Calculated properties

## Zn2CuAg in Pmmn, at the lattice parameters of PdCuZn2
DFT-PBEsol results
λ: 0.321
electronic MFP λ_e (T = 300 K): 18.59 nm

## CaSr7P4 in R3m
rev-vdW-DF2 results
calculated electronic band gap: 0.00 eV